Computed values

CSe2 (Cmce) (at 4 GPa) was studied in HSE06+D3(BJ), where its conduction-band effective mass equals 0.57 m_0.
Within DFT-r2SCAN, Mo<sub>2</sub>OsTe<sub>4</sub> (No. 2) is found to have a harmonic mean of the directional hole effective masses of 0.564 m_0.
Within DFT-r2SCAN, B2 CoFe (uniaxial [001] strain of +1.6%) is found to have a uniaxial normal stress (compression negative) of 3.220 GPa.
HgSb<sub>2</sub>SeSCl<sub>2</sub> (No. 8) (biaxially strained by -2% in the (100) plane) was studied in evGW0@r2SCAN, where its calculated minimum vertical band gap equals 2.375 eV.
Within rev-vdW-DF2, ordered SnVS<sub>0.5</sub>Se<sub>3.5</sub> (No. 156) is found to have a formation energy per atom of -0.35 eV/atom.
Within r2SCAN+D4, beta-As2Te3 (R-3m) (+0.75% biaxial strain in the (0001) plane) is found to have a calculated electronic band gap of 0.24 eV. Experimentally, unstrained As2Te3 (C2/m) has a band gap of 1.0 eV (298 K).
Within r2SCAN+rVV10, GeW4Se10 (P-3m1) (on the lattice of HfW4Se10) is found to have a DOS within ~0.4 eV of E<sub>F</sub> of 0.411 states/eV per atom.
La<sub>2</sub>NiAlO<sub>6</sub> (No. 148) was studied in PBEsol+SOC, where its total magnetic moment per atom equals 0.10 μB per atom.
Within Hartree-Fock, InGa<sub>3</sub>Al<sub>2</sub>N<sub>6</sub> (No. 21) (-3% biaxial strain in (001), no Poisson relaxation) is found to have a calculated electronic band gap of 10.97 eV.
K2Li2HfSe4 (C2/m) was studied in DFT-PBEsol (remark: doubtful), where its conduction-band effective mass equals 0.40 m_0.
Within DFT-r2SCAN, MgZn<sub>5</sub>S<sub>6</sub> (No. 21) is found to have a harmonic mean of the directional hole effective masses of 0.447 m_0 and an optical transition energy (median) of 6.907 eV.
Within DFT-PBEsol, InAuSb (F-43m) is found to have a lowest optical-branch frequency at the BZ center (negative for an imaginary mode) of 93.25 1/cm.